Crystal, Symmetry, Case, Functional, Result
Zr3TiO8, I-42m, -, HLE17, calculated band gap 3.43 eV
ZrNi4Zn2Ge, P4/mmm, -, DFT-r2SCAN, second-order elastic constant C33 181.6 GPa; second-order elastic constant C44 72.62 GPa; Poisson's ratio (Hill) 0.365; longitudinal sound velocity vl (polycrystalline) 5.175 km s⁻¹; polycrystalline transverse sound velocity 2.388 km s⁻¹; ΘD (elastic) 341.3 K
ZrCu3S4, P-43m, "(001) biaxial strain, ε∥ = -1.5%, ε⊥ = 0", DFT-r2SCAN, electronic density of states near the Fermi level (within about 0.2 eV) 0.986 states/eV per atom; strain energy 3.026 meV/atom; average in-plane stress (tensile positive) -1.474 GPa
C10H18Br2N4S2Sn, P-1, at a pressure of 3 GPa, PET-OMAD-S+D3(BJ) (machine-learned potential), lowest Γ-point phonon frequency excluding acoustic modes (imaginary reported as negative) 49.64 cm⁻¹